Simulation summary

hexagonal Al<sub>9</sub>Ni<sub>2</sub>Sr (P6/mmm), neutral Ni monovacancy, 24-atom cell, from the pure elements by WC (remark: doubtful: it includes the strain energy of another functional's geometry) → formation energy E<sub>f</sub> 1.93 eV
hexagonal HfPd<sub>6</sub>Sc (P6<sub>3</sub>/mmc), neutral Pd monovacancy (site 1 of 2), 32-atom cell, from the pure elements by DFT-PBEsol → formation energy E<sub>f</sub> 2.01 eV
orthorhombic ordered ZnS<sub>0.5</sub>Se<sub>0.5</sub> (Pmm2), neutral Zn-on-S antisite (site 1 of 3), 24-atom cell, from the pure elements by DFT-PBEsol (remark: doubtful) → formation energy E<sub>f</sub> 4.67 eV
trigonal C<sub>3</sub>Nb<sub>2</sub>Ta<sub>4</sub> (P31m), neutral Ta-on-Nb antisite, 27-atom cell, from the pure elements by PET-OMAD-S (machine-learned potential) → formation energy E<sub>f</sub> -0.14 eV
RhCu2Al4 (Cmmm), neutral Al-on-Rh antisite, 42-atom cell, from the pure elements by r2SCAN+D3(BJ)-ATM (remark: doubtful) → formation energy E<sub>f</sub> 3.13 eV
hexagonal CoNi<sub>7</sub> (P-6m2), neutral Ni monovacancy (site 3 of 3), 24-atom cell, Ni-rich by DFT-PBEsol → formation energy E<sub>f</sub> 1.67 eV
trigonal AlCuTi<sub>2</sub> (P3m1), neutral Al monovacancy (next to 6 Al, 3 Cu and 3 Ti), 32-atom cell, from the pure elements by DFT-r2SCAN → formation energy E<sub>f</sub> 2.36 eV
tetragonal Al<sub>2</sub>Ga<sub>3</sub>N<sub>8</sub>Sc<sub>3</sub> (P-4), neutral N monovacancy (next to 1 Al, 2 Ga and 1 Sc), 32-atom cell, from the pure elements by SevenNet-0 (machine-learned potential) → formation energy E<sub>f</sub> 3.79 eV
monoclinic CsHgNaS<sub>2</sub> (C2/m), neutral Na self-interstitial, 30-atom cell, from the pure elements by SevenNet-l3i5+D3(BJ) (machine-learned potential) → formation energy E<sub>f</sub> -0.92 eV
tetragonal Al<sub>3</sub>Co<sub>4</sub>Sc (P4/mmm), neutral Sc monovacancy, 32-atom cell, from the pure elements by MS1 (remark: doubtful: it includes the strain energy of another functional's geometry) → formation energy E<sub>f</sub> 3.34 eV
trigonal Hf<sub>2</sub>NbS<sub>10</sub>Zr<sub>2</sub> (P-3m1), neutral S-on-Hf antisite, 45-atom cell, from the pure elements by r2SCAN+D3(BJ) → formation energy E<sub>f</sub> 7.15 eV
cubic Cu<sub>7</sub>In (Fm-3m), neutral Cu monovacancy (next to 12 Cu), 32-atom cell, In-rich by PET-OMat-S (machine-learned potential) → formation energy E<sub>f</sub> 1.22 eV
HfSnGe2O8 (Imm2), neutral Sn-on-Ge antisite (site 1 of 2), 36-atom cell, from the pure elements by DFT-PBEsol → formation energy E<sub>f</sub> -0.01 eV
orthorhombic Ga<sub>2</sub>SnSrZn (Imm2), neutral Ga monovacancy (5-fold site), 25-atom cell, from the pure elements by DFT-r2SCAN → formation energy E<sub>f</sub> 1.13 eV
Ru3P2 (P-3m1), neutral Ru-on-P antisite, 30-atom cell, P-rich by DFT-HSE06 (remark: doubtful: it includes the strain energy of another functional's geometry) → formation energy E<sub>f</sub> 5.52 eV
trigonal Ga<sub>2</sub>GeO<sub>6</sub>Zn (P-3m1), neutral O monovacancy (next to 3 Ga), 40-atom cell, from the pure elements by MACE-MPA-0 (machine-learned potential) → formation energy E<sub>f</sub> 4.19 eV